Calculated properties

rev-vdW-DF2 predicts that CH<sub>3</sub>CH<sub>2</sub>CH<sub>2</sub>CH* dissociation to CH<sub>3</sub>CH<sub>2</sub>CH<sub>2</sub>C* + H* on the NiAl(110) surface exposing both Al and Ni has a breaking C-H bond distance at the TS of 1.58 angstrom, a ν<sub>imag</sub> of the transition state (magnitude, slab frozen) of 733 cm-1, a Bader charge on the adsorbate in the transition state (net) of -1.15 e and a zero-point vibrational energy correction to the forward reaction barrier of -0.12 eV. r²SCAN+rVV10 gives an MFM capacitor at V = 0 (film: Pca21 Hf<sub>0.5</sub>Zr<sub>0.5</sub>O<sub>2</sub> (001), both electrodes: Mo (110)) (8 cation planes thick, ordered alloy, bcc Mo strained to fit the film, abrupt single-domain model, polarization counted from cubic fluorite, with 1/2 H added for each outermost cation at its top interface, polarized toward the top interface, planes counted from the interface that the polarization points away from) (remark: not checked against measurements) a PDOS of cation plane 1 at the Fermi level of 0.085 per eV per cation, a PDOS of cation plane 2 at the Fermi level of 0.0047 per eV per cation, a PDOS of cation plane 3 at the Fermi level of 0.00023 per eV per cation, a PDOS of cation plane 4 at the Fermi level of 1.9e-05 per eV per cation, a PDOS of cation plane 5 at the Fermi level of 3.9e-05 per eV per cation and a PDOS of cation plane 6 at the Fermi level of 0.00054 per eV per cation. rev-vdW-DF2 predicts that the reaction Pt(MeCp)(CH3)3(g) + 1/2 Si2H6(g) → PtSi(s) + cyclo[C(CH2)CHCHCHCH](g) + 3/2 C2H4(g) + 7/2 H2(g) (remark: this method missed its lab check, putting depositions too far uphill) has a ΔE<sub>rxn</sub> (electronic) of 0.03 eV, a reaction free energy at 200 °C with each gas at 1 bar of -3.11 eV, a reaction free energy at 300 °C with each gas at 1 bar of -3.64 eV and a reaction free energy at 400 °C with each gas at 1 bar of -4.19 eV. ωB97M-V//ωB97X-D3(BJ) gives gaseous Mo(CO)3(PH3) (name: tricarbonyl(phosphine)molybdenum) a ground-state multiplicity of 1.